Calculated properties

AlZn$_2$PN$_4$ (I$\bar{4}$) by TASK -> calculated difference between the minimum direct gap and the fundamental gap with the TASK functional 0.52 eV